Computed values

Calculations on carbon interstitial at the coincident-site interface joining RuAl(110) to the Ta-terminated WC-type TaN(0001) face (most stable site, one solute atom per 1.51 nm², matched at 6:10 surface cells, rotated by 24.7°, TaN strained by 1.6% and -0.5%) with r²SCAN (remark: an idealized interface, with no sites tried inside the TaN) yield a shortest C-Ru distance from the solute of 1.94 Å, a shortest C-Al distance from the solute of 1.98 Å, a shortest C-Ta distance from the solute of 2.06 Å, a Bader charge of the C solute of -1.75 e and a Voronoi volume of the C solute of 9.5 Å³.
Calculations on C in the Σ7 (0001) twist grain boundary of HCP Ru (most stable site, one solute atom per 1.33 nm²) with r²SCAN yield a shortest C-Ru distance from the solute of 1.97 Å, a Bader charge of the C solute of -0.86 e and a Voronoi volume of the C solute of 9.1 Å³.